[SG4] Cu3C in P6322: bulk modulus = 150 GPa